{"formula": "CoPtNiAl3", "sg": "P4mm", "xc": "AM05", "D(E) averaged from about 0.2 eV below to about 0.2 eV above E_F [states/eV per atom]": 0.484}
{"formula": "SnTaTi2", "sg": "Cmcm", "xc": "DFT-HSE06", "D(E) averaged from about 0.2 eV below to about 0.2 eV above E_F [states/eV per atom]": 0.673}
{"formula": "Al4NAs2Bi", "sg": "I-4", "xc": "DFT-PBEsol", "D(E) averaged from about 0.2 eV below to about 0.2 eV above E_F [states/eV per atom]": 0.131}
{"formula": "MoRu5Si4", "sg": "P4/mmm", "xc": "optB88-vdW", "remark": "doubtful", "D(E) averaged from about 0.2 eV below to about 0.2 eV above E_F [states/eV per atom]": 0.285}
{"formula": "EuGe2-type barium disilicide", "xc": "HSEsol", "D(E) averaged from about 0.2 eV below to about 0.2 eV above E_F [states/eV per atom]": 0.224, "average band velocity magnitude at E_F [10⁵ m/s]": 6.122}
{"formula": "AlCu2Ti", "sg": "F-43m", "case": "lattice parameters set to TiCu2Ga values", "xc": "HISS", "D(E) averaged from about 0.2 eV below to about 0.2 eV above E_F [states/eV per atom]": 0.421, "average band velocity magnitude at E_F [10⁵ m/s]": 4.853}
{"formula": "Ru2ZrHfSb2", "sg": "P-4m2", "case": "uniaxial [110] strain of -1.2%", "xc": "rVV10", "D(E) averaged from about 0.2 eV below to about 0.2 eV above E_F [states/eV per atom]": 1.362, "ΔE vs. the undeformed cell [meV atom⁻¹]": 1.288, "uniaxial stress (tension positive) [GPa]": -1.614}
{"formula": "Si5C", "sg": "I-4m2", "xc": "DFT (LDA)", "D(E) averaged from about 0.2 eV below to about 0.2 eV above E_F [states/eV per atom]": 0.052}